DFT results

## CsPd2Sb in P63/mmc
r2SCAN+rVV10 results
atomic volume: 28.9 Å3/atom

## TiSCl in Pmmn, (012) surface plane
r2SCAN+rVV10 results
electron work function: 5.27 eV

## Mg8V5O16 in P1
Meep, on r2SCAN with the gap of HSE06 results
polarization extinction ratio (PER) of the wire grid at 248 nm: 7.7 dB
248 nm transmittance as a wire-grid polarizer: 73 %

## Na6ScTa3Si6O24 in P1
r2SCAN, static, by perturbation theory results
maximum co-polarised NLO coefficient d in the static limit: 0.61 pm/V
static powder d_eff: 0.315 pm/V

## CdZnTe2 in I-42d, temperature: 300, mass of: Cd, mass: 24.3
Boltzmann equation in r2SCAN+rVV10, with Cd's mass set to 24.3 results
relative coherence contribution to the lattice thermal conductivity at 300 K (BTE, r2SCAN, one element's mass changed): 1.61 %
four-phonon scattering fraction for heat-carrying modes at 300 K from the Boltzmann transport equation with r2SCAN and an altered atomic mass for one element: 26.4 %
phonon mean free path at 50% cumulative lattice thermal conductivity at 300 K (BTE, r2SCAN, one element's mass changed): 336.7 nm
BTE-calculated LTC along the a axis at 300 K using r2SCAN with one element assigned a different mass: 10.23 W m⁻¹ K⁻¹
κL along b at 300 K (r2SCAN, phonon BTE, modified mass for one element): 10.23 W m⁻¹ K⁻¹
κL along c at 300 K (r2SCAN BTE, mass of one atomic species changed): 10.25 W m⁻¹ K⁻¹

## Sr3Sc4O9 in R3
r2SCANh results
net magnetic moment μ: 0.00 μB per atom

## In3VO6 in R3, temperature: 300
Boltzmann equation in r2SCAN+U results
remark: without scattering by spins
r2SCAN+U direction-averaged lattice thermal conductivity κL at 300 K: 6.60 W m⁻¹ K⁻¹
smallest principal value of the lattice thermal conductivity tensor at 300 K from the Boltzmann transport equation with r²SCAN+U: 6.46 W m⁻¹ K⁻¹
ratio of κph along the most conductive direction to that along the least conductive (300 K, Boltzmann equation, r²SCAN+U): 1.08

## CuCo2S4 in Fd-3m
r2SCAN, from the Fermi surface results
average plasma frequency: 2.52 eV

## Er3Fe5O12 in Ia-3d
Meep, on r2SCAN with the gap of HSE06 results
polarization extinction ratio (PER) of the wire grid at 193 nm: 22.1 dB
193 nm transmittance as a wire-grid polarizer: 36 %

## delafossite CuInO2
hybrid DFT (HSE06) results
computed minimum direct energy gap: 2.64 eV

## Na2AgSb in Cmcm, temperature: 300, mass of: Ag, mass: 197.0
Boltzmann equation in r2SCAN, with Ag's mass set to 197 results
relative coherence contribution to the lattice thermal conductivity at 300 K (BTE, r2SCAN, one element's mass changed): 9.63 %
four-phonon scattering fraction for heat-carrying modes at 300 K from the Boltzmann transport equation with r2SCAN and an altered atomic mass for one element: 15.9 %
phonon mean free path at 50% cumulative lattice thermal conductivity at 300 K (BTE, r2SCAN, one element's mass changed): 19.4 nm
BTE-calculated LTC along the a axis at 300 K using r2SCAN with one element assigned a different mass: 1.00 W m⁻¹ K⁻¹
κL along b at 300 K (r2SCAN, phonon BTE, modified mass for one element): 0.92 W m⁻¹ K⁻¹
κL along c at 300 K (r2SCAN BTE, mass of one atomic species changed): 1.38 W m⁻¹ K⁻¹

## Gd(OH)3 in P63/m
r2SCAN with the gap of HSE06, with independent particles results
film k at 193 nm: 0.17
film refractive index at 193 nm: 2.12

## SrMnPF in P4/nmm
HSE06 with independent particles results
ε∞ (HSE06-IPA): 6.09
absorption coefficient α at λ = 248 nm from the HSE06 band structure: 70.63 per μm

## Ni7Sn8 in P2/m, (015) surface plane, no spin
DFT (r2SCAN) results
electron work function: 4.49 eV

## Ti4BN2 in Cmcm
DFT (r2SCAN) results
net magnetic moment μ: 0.00 μB per atom

## YAsTe in Pnma
Boltzmann equation in r2SCAN+rVV10 results
relative coherence contribution to the lattice thermal conductivity at 300 K (BTE, r2SCAN): 2.25 %
maximum-to-minimum directional phonon thermal conductivity ratio at 300 K from vdW-corrected r²SCAN: 1.71
κ_lat along the lowest-conductivity axis (T = 300 K, r2SCAN+rVV10): 4.22 W m⁻¹ K⁻¹
mean relative phonon linewidth at 300 K (dispersion-corrected r2SCAN): 0.7 %
Tr(κL)/3 at 300 K from DFT (r2SCAN) and the Boltzmann transport equation: 5.59 W m⁻¹ K⁻¹

## HfAu3 in Pmmn
r2SCAN, from the Fermi surface results
average plasma frequency: 4.72 eV

## Ac4Ir2I in R-3m
r2SCAN+D4 results
net magnetic moment μ: 0.00 μB per atom

## CuAl2O4 in I41/amd
r2SCAN+U results
net magnetic moment μ: 0.00 μB per atom

## AgCdGaTe3 in Cc, wavelength: 980, thickness: 1000, diameter: 20, bias: 1, gap: HSE06, bands: hse06
a photodiode's simulation (drift-diffusion, with HSE06's gap and carriers and r2SCAN+rVV10's spectrum) results
photodiode cut-off frequency: 20.45 GHz
QE at 980 nm: 85 %
bandwidth-efficiency product (BEP): 17.48 GHz
saturation photocurrent density: 2018.0 A/cm²

## Ca3Cu6Ga5 in Immm
DFT (r2SCAN) results
ρ(300 K): 28.6 micro-ohm cm

## Zn4OTe3 in P-43m
Boltzmann equation in the hybrid HSE06 results
κL,max/κL,min at 300 K (HSE06, BTE): 1.00
lowest directional lattice thermal conductivity at 300 K from the Boltzmann transport equation with HSE06: 3.06 W m⁻¹ K⁻¹
mode-averaged phonon linewidth normalized by frequency at 300 K with the HSE06 hybrid functional: 2.7 %
orientationally averaged κph at T = 300 K from the BTE with HSE06 force constants: 3.06 W m⁻¹ K⁻¹

## Pd7Te in Fm-3m, (111) surface plane
DFT (r2SCAN) results
specific surface energy: 1.16 J/m2

## YCoBC in P4/nmm
DFT (r2SCAN) results
highest Γ-point phonon frequency without LO–TO splitting: 1072 cm⁻¹
frequency of the lowest-lying optical mode: 119 cm⁻¹
ν(Y) for oscillation in unison with its own images: 165.7 cm⁻¹